Computed values

crystal; symmetry; system; theory; remark; result
gaseous Si(OMe)3(StBu); -; name: (tert-butanethiolato)trimethoxysilane; G0W0@ωB97X-D3(BJ)//ωB97X-D3(BJ); -; "negative of the energy of occupied level 1 relative to vacuum, counted from the highest, degenerate levels grouped 9.0 eV; negative of the energy of occupied level 2 relative to vacuum, counted from the highest, degenerate levels grouped 10.3 eV; negative of the energy of occupied level 3 relative to vacuum, counted from the highest, degenerate levels grouped 10.9 eV; negative of the energy of occupied level 4 relative to vacuum, counted from the highest, degenerate levels grouped 11.1 eV; negative of the energy of occupied level 5 relative to vacuum, counted from the highest, degenerate levels grouped 11.5 eV; negative of the energy of occupied level 6 relative to vacuum, counted from the highest, degenerate levels grouped 11.8 eV"
reaction [Ag(H₂O)₄]⁺ + Br⁻ ⇌ [AgBr(H₂O)₃] + H₂O in aqueous solution; -; -; ωB97M-V/SMD//B3LYP-D4 with 12 explicit outer waters; "this method missed its lab check; the method's mean absolute error on like measurements is 2.5 log units"; "log10 of the stability constant at 25 °C 3.5; ΔG° of reaction at 25 °C -20.1 kJ/mol"
gaseous SiH2(NMe2)2; -; name: bis(dimethylamino)silane; G0W0@ωB97X-D3(BJ)//ωB97X-D3(BJ); -; "negative of the energy of occupied level 7 relative to vacuum, counted from the highest, degenerate levels grouped 15.2 eV; negative of the energy of occupied level 8 relative to vacuum, counted from the highest, degenerate levels grouped 15.7 eV; negative of the energy of occupied level 9 relative to vacuum, counted from the highest, degenerate levels grouped 16.1 eV; negative of the energy of occupied level 10 relative to vacuum, counted from the highest, degenerate levels grouped 17.6 eV"
Ge(111), with one H on each top Ge atom; -; etch step (*Ge)GeBr3 + HCl(g) → *GeH + GeBr3Cl(g) (HCl breaking the last Ge-Ge back bond), 1.25 nm² cell; HSE06-D3(BJ)//r2SCAN+rVV10 with a ωB97M-V cluster correction; not checked against measurements; "adsorption energy E_ads before reaction (negative = exothermic) -0.25 eV; relative energy of the separated products (separated reactants = 0) 0.61 eV; reaction energy before product desorption (relative to isolated reactants) 0.13 eV; desorption energy of the gas-phase product 0.47 eV"
VN; P6̄m2; In dopant on a N site (In_N), chemical potentials bounded by the elemental phases or spontaneous vacancy formation, competing compounds not considered; RPBE on r2SCAN geometries; "not checked against measurements; a structure wasn't relaxed in its final electronic state"; "heat of solution of bulk indium at the V-rich limit 10.50 eV; heat of solution of bulk indium at the N-rich limit 12.45 eV"
decomposition of SiH₄* to SiH₃* + H* over silicon-terminated tetragonal WSi₂(112) with preadsorbed fluorine (16.9 atoms/nm²); -; supercell area of 1.24 nm²; optB88-vdW//rev-vdW-DF2; "not checked against measurements; the surface itself rearranges; the layer rearranges into a lower form than its reference; the layer rearranges into a higher form than its reference, and a lower one may exist; the layer has a lower arrangement that the search missed; may include a further rebuilding of the surface"; ΔE_rxn (species adsorbed separately) 0.30 eV
amorphous In-Zn oxide (In:Zn = 2:1); -; O atom (neighbours In at 2.13 Å (which has 5 O), In at 2.16 Å (6 O), In at 2.18 Å (6 O)), defect-free, quenched sample 3, 1 eV broadening, energy scale calibrated to ZnO's measured peak; LAK with a full core hole on r2SCAN geometries; "such values missed their lab check; a learned potential made the glass"; "O K-edge absorption onset at a cross section of 0.25 Mb 531.14 eV; O K-edge absorption centroid position in the 528–548 eV window 537.93 eV; position of the 1st of 3 absorption peaks at the O K edge 532.7 eV; energy of the 2nd of 3 maxima in the oxygen K-edge X-ray absorption spectrum 536.4 eV; O K-edge absorption peak energy (3rd of 3 peaks) 538.1 eV"
amorphous Ga₂O₃ with one added Mo atom; -; defect charge +3, E_F at mid-gap, mean over cells (lowest-energy site in each); r2SCAN+rVV10 on r2SCAN geometries; "not checked against measurements; a learned potential made the glass; charge or spin leaves the guest in some cells"; incorporation energy with respect to bulk Mo -2.81 eV
uncovered (111) face of rhodium; -; band of the rock of CH3 bonded to O (2 modes per cell) at the reacting site before the step OMe* + H* → MeOH (earlier: MeOH dissociates at a bond to H), 1.0 nm² surface cell; DFT (PBEsol); not checked against measurements; surface-normal component of the infrared intensity per cell 0.0 km/mol
reaction Sc(cyclo[C(CH2)CHCHCHCH])* → Sc* + cyclo[C(CH2)CHCHCHCH]* on Sc/Si-terminated ScSi(010) (axes c < a < b); -; -; RPBE//rev-vdW-DF2; -; E_a from the adsorbed reactant 1.88 eV
bond scission in a free Co(CO)(NO)(N₂) molecule to form Co(CO)(NO) and N₂; -; -; CCSD(T)//ωB97X-D3(BJ); "not checked against measurements; some of this molecule's thresholds have a large triples correction"; BDE at 0 K 0.82 eV
Ru(10-10) with 6.5 Cl per nm² on its terrace; -; etch step *RuO2Cl + *Cl → RuO2Cl2(g) (the Ru is an adatom, and takes Cl from the terrace), 0.92 nm² cell; r2SCAN+rVV10; "not checked against measurements; r2SCAN+rVV10's magnetism here may be an artefact; the product is barely a minimum"; "energy of reaction to the adsorbed products, desorption energy not included 0.78 eV; product desorption energy 5.40 eV"
periclase (MgO); -; Li dopant on a Mg site adjacent to a N dopant on an O site (Li_Mg–N_O), charge 0, spin 1, about C2v symmetry, nucleus: O with 6 Mg at 2.09 to 2.14 Å, 2.92 Å from the atom with the most spin, mean of 2 alike; PBEsol on HSE06 geometries; -; "isotropic ¹⁷O hyperfine constant A_iso -2.59 MHz; ¹⁷O anisotropic hfi parameter (A∥ − a)/2 -5.43 MHz; eQV_zz/h at the ¹⁷O nucleus -1.15 MHz; net spin within the atom's Voronoi cell 0.065 electrons"
the reaction N2H4* → 2 NH2* on Ir(111) precovered with 7.8 Cl per nm²; -; 1.03 nm² cell; RPBE//rev-vdW-DF2; "not checked against measurements; the layer rearranges into a higher form than its reference, and a lower one may exist; the search may have missed a lower arrangement of the layer"; ΔE_rxn (species adsorbed separately) 0.39 eV
amorphous phase of In-Ga-Zn-O with 5:1:6 cation stoichiometry; -; O atom (bonded to 3 In and 1 Zn at 2.05 to 2.24 Å), pristine, quenched model 6; LAK on r2SCAN geometries; "such values missed their lab check; a learned potential made the glass"; C_Q(¹⁷O) 2.27 MHz
gaseous GeCl3(NMe2); -; name: trichloro(dimethylamino)germane; binary-encounter-Bethe (BEB) theory on G0W0 levels//ωB97X-D3(BJ); not checked against measurements; electron energy at the peak of the ionisation cross section 70 eV